DFT results

When a sheet of Ta2SiS2 (R-3m) (2 layers) is calculated with PBE, the work function is 5.08 eV.
When ordered In$_{0.4}$Sc$_{0.6}$N (#12) is calculated with r2SCAN (remark: doubtful: it includes the strain energy of another functional's geometry), the formation energy is -1.28 eV per atom.
We ran PBE0@PBE on a (11-20) film of GaAlAs2 (about 10 Å thick ({110} on the underlying cubic axes), with P for the outermost As) and found that its electron affinity is 3.92 eV.
When a Pd-for-Rh substitution (Pd$_{\mathrm{Rh}}$) in RuRhAl$_{2}$ (#123) (1 in 8) is calculated with PW91 (remark: doubtful), the density of states within about 0.4 eV of the Fermi level is 0.350 states/eV per atom.
We ran PBE+D3(BJ) on the neutral O interstitial (O$_{\mathrm{i}}$) in tsumoite (bismuth monotelluride) (36-atom cell, Te-rich) (remark: doubtful) and found that its formation energy is -0.48 eV.
When Co2Cu (P2/m) is calculated with PBEsol, the magnetic moment is 1.08 μB per atom.
We ran PBE+D3(BJ) on a neutral vacancy on the N sublattice (V$_{\mathrm{N}}$) in rocksalt indium nitride (#225) (32-atom cell, N-rich) (remark: doubtful: it includes the strain energy of another functional's geometry) and found that its formation energy is 1.28 eV.
We ran PBE on a Hf-for-Zr substitution (Hf$_{\mathrm{Zr}}$) in ZrWC (#156) (1 in 9) and found that its density of states within about 0.4 eV of the Fermi level is 0.551 states/eV per atom.
When a CuBi$_{2}$(101) slab (#140) (6.6 Å film) is calculated with SevenNet-l3i5 (machine-learned potential), the surface energy is 0.26 J/m².
When a LiCuO$_{2}$(100) slab (#12) (12.5 Å film) is calculated with WC, the surface energy is 0.45 J/m².
When a TiGeSi(100) slab (#43) (7.3 Å film) is calculated with PBEsol, the surface energy is 2.08 J/m².
When ordered Mg$_{0.75}$Zn$_{0.25}$O (#221) is calculated with MACE-MPA-0+D3(BJ) (machine-learned potential), the formation energy is -2.61 eV per atom.
We ran spline MEAM (force field) on a molybdenum(001) slab (4.7 Å film) and found that its surface energy is 2.92 J/m². When Mo (Im-3m) is measured, the mean surface energy is 1.96 J/m² (solid at melting point).
When a zinc silicon nitride(11$\bar{2}$0) slab (#160) (4.6 Å film) is calculated with LDA, the electron affinity is 4.68 eV.
When a Ge-for-As substitution (Ge$_{\mathrm{As}}$) in Nb$_{6}$AlAs (#200) (1 in 4) is calculated with SevenNet-0 (machine-learned potential), the substitution energy is 0.31 eV.
When a sheet of Bi$_{2}$InSbS$_{6}$ (#8) (2 layers) is calculated with PBE+D3 (remark: doubtful), the ionization energy is 6.39 eV.